Calculations on the reaction C2F3O2* + H* → CF3COOH at a full inhibitor layer of CF3COOH (bound by CF3COOH + OH* → C2O2F3* + H2O; 4.2 per nm²) on amorphous HfO₂ surface bearing 6.7 OH groups per nm² (cell footprint 1.19 nm²) with transition-state theory on HSE06-D3(BJ)//r²SCAN+rVV10 (remark: r2SCAN+rVV10 missed its lab check on layers' densities and losses; an upper limit; one patch of a glass that a learned potential made) yield a forward Arrhenius activation energy at 250 °C of 1.60 eV and a log10 k_fwd (k_fwd in s⁻¹) at 250 °C of -2.6.
With transition-state theory on r²SCAN+rVV10, we obtain for the reaction C6H5S* + H* → PhSH at a full inhibitor layer of benzenethiol (bound by PhSH + OH* → C6H5S* + H2O; 2.7 per nm²) on amorphous Al₂O₃ surface bearing 7.2 OH groups per nm² (cell footprint 1.11 nm²) (remark: this method missed its lab check on layers' densities and losses; one patch of a glass that a learned potential made; the reference surface relaxed to a lower form; the slab has a lower form) a forward Arrhenius activation energy at 250 °C of 0.17 eV, a log10 of the forward pre-exponential factor (in s⁻¹) at 250 °C of 13.1, a log10 k_fwd (k_fwd in s⁻¹) at 250 °C of 11.5 and a common logarithm of the rate coefficient for the reverse process (per second) at 250 °C of 8.6.